{"formula": "the intermediate in the aqueous cleavage of the Ga-N bond of Ga(OH)2(H2O)-NH2 (a cluster model of GaN) by HBr", "case": "3 further explicit waters, etchant at 1 mol/L, its parts already together, a path on which the metal first binds the new group; at this point: with the bond whole and a new group other than water on the metal", "xc": "ωB97M-V/SMD//B3LYP-D4", "Wiberg bond index of the Ga–N bond to the leaving group": 0.48, "charge of the central Ga in Knizia's intrinsic atomic orbital scheme [e]": 1.17, "IAO charge on the leaving N [e]": -0.79, "Wiberg bond index (WBI) for the new Ga-Br bond": 0.89}
{"formula": "transition state in the aqueous cleavage of the Ga-N bond of Ga(OH)2(H2O)-NH2 (a cluster model of GaN) by acid hydrolysis with H3O⁺", "case": "3 further explicit waters, etchant at 1 mol/L, hydrolysis; at this point: Ga-N breaks and H transfer", "xc": "ωB97M-V/SMD//B3LYP-D4", "Wiberg bond index of the Ga–N bond to the leaving group": 0.13, "charge of the central Ga in Knizia's intrinsic atomic orbital scheme [e]": 1.40, "IAO charge on the leaving N [e]": -0.83}
{"formula": "second transition state for Ga–N bond cleavage in Ga(OH)₂(H₂O)-NHGa(OH)₂(H₂O) (GaN cluster model) by HF in aqueous solution", "case": "3 further explicit waters, etchant at 1 mol/L, a path on which the metal first binds the new group; at this point: Ga-N breaks", "xc": "ωB97M-V/SMD//B3LYP-D4", "Wiberg bond index of the Ga–N bond to the leaving group": 0.10, "charge of the central Ga in Knizia's intrinsic atomic orbital scheme [e]": 1.37, "IAO charge on the leaving N [e]": -0.98}
{"formula": "the intermediate in the aqueous oxidation of the Ga-N bond of Ga(OH)2(H2O)-NH2 (a cluster model of GaN) by H2O2", "case": "3 further explicit waters, etchant at 1 mol/L, multistep oxidation; at this point: with the bond whole and a new group other than water on the metal", "xc": "ωB97M-V/SMD//B3LYP-D4", "Wiberg bond index of the Ga–N bond to the leaving group": 0.50, "charge of the central Ga in Knizia's intrinsic atomic orbital scheme [e]": 1.38, "IAO charge on the leaving N [e]": -0.79}
{"formula": "second transition state in the aqueous cleavage of the Ga-N bond of [Ga(OH)3-NH2]⁻ (a cluster model of GaN in an alkali) by H3PO4", "case": "3 further explicit waters, etchant at 1 mol/L, a path on which the metal first binds the new group; at this point: Ga-N breaks", "xc": "ωB97M-V/SMD//B3LYP-D4", "Wiberg bond index of the Ga–N bond to the leaving group": 0.10, "charge of the central Ga in Knizia's intrinsic atomic orbital scheme [e]": 1.32, "IAO charge on the leaving N [e]": -0.83}
{"formula": "the intermediate in the aqueous cleavage of the Ga-N bond of Ga(OH)2(H2O)-NH2 (a cluster model of GaN) by H3PO4", "case": "3 further explicit waters, etchant at 1 mol/L, a path on which the metal first binds the new group; at this point: with the bond whole and a new group other than water on the metal", "xc": "ωB97M-V/SMD//B3LYP-D4", "Wiberg bond index of the Ga–N bond to the leaving group": 0.49, "charge of the central Ga in Knizia's intrinsic atomic orbital scheme [e]": 1.39, "IAO charge on the leaving N [e]": -0.79}
{"formula": "transition state in the aqueous cleavage of the Ga-N bond of GaCl2(H2O)-NH2 (a cluster model of GaN) by acid hydrolysis with H3O⁺", "case": "3 further explicit waters, etchant at 1 mol/L, hydrolysis; at this point: Ga-N breaks and H transfer", "xc": "ωB97M-V/SMD//B3LYP-D4", "Wiberg bond index of the Ga–N bond to the leaving group": 0.13, "charge of the central Ga in Knizia's intrinsic atomic orbital scheme [e]": 1.06, "IAO charge on the leaving N [e]": -0.83}
{"formula": "second transition state in the aqueous cleavage of the Ga-N bond of [Ga(OH)3-NH2]⁻ (a cluster model of GaN in an alkali) by HCl", "case": "3 further explicit waters, etchant at 1 mol/L, its parts already together, a path on which the metal first binds the new group; at this point: Ga-N breaks", "xc": "ωB97M-V/SMD//B3LYP-D4", "Wiberg bond index of the Ga–N bond to the leaving group": 0.14, "charge of the central Ga in Knizia's intrinsic atomic orbital scheme [e]": 1.16, "IAO charge on the leaving N [e]": -0.83}